First-principles data

| crystal | space group | case | functional | remark | result |
|---|---|---|---|---|---|
| Cd4Mg3S6Se | R3m, rhombohedral | - | PET-OMat-S+D3(BJ) (machine-learned potential) | without LO-TO splitting | highest zone-center phonon frequency 378 cm-1 |
| MnB4 | Immm, orthorhombic | biaxially strained by -2.4% in the (100) plane | r2SCAN meta-GGA | - | density of states within about 0.2 eV of the Fermi level 0.097 states/eV per atom; spin polarisation near the Fermi level -26.41 %; largest spin moment on one atom 0.698 μB; energy relative to the unstrained cell 22.16 meV/atom; mean in-plane stress, positive in tension -20.91 GPa |
| CaMgMo2N6 | P1, triclinic | biaxially strained by -1% in the (010) plane | DFT (PBEsol) | doubtful: it relaxed to a cell whose proportions differ from the given one's by over 8% | volume 13.7 Å³/atom |
| MgGa2Te4 | Ama2 | - | PET-OMat-S (machine-learned potential) | - | volume 33.6 Å³/atom |